Computed values

Task: estimate the PBEsol result for ZnBr3 (space group C2, No. 5) (using the CdBr3 cell parameters).
Answer: harmonic average of the effective mass of holes over crystal directions 2.411 m0, Hill shear modulus 2.60 GPa, Young's modulus (Voigt–Reuss–Hill average) 5.40 GPa and Poisson's ratio (Voigt–Reuss–Hill average) 0.038